silicon-I, Nb interstitial, charge +2, spin 3/2, about Td symmetry, nucleus: Nb with 10 Si at 2.49 to 2.79 Å, part of the defect and with the most spin | HSE06 (remark: sensitive to the k-mesh) | net spin on the atom (in its Voronoi cell) 1.305 electrons | net s spin on the atom (in its PAW sphere) 0.010 electrons | net p spin on the atom (in its PAW sphere) 0.011 electrons | net d spin on the atom (in its PAW sphere) 1.101 electrons